First-principles data

TaRuCoGa (P-42m) was studied in SOGGA (remark: doubtful: it includes the strain energy of another functional's geometry), where its E − E(F-43m ordering) equals -22.65 meV/atom.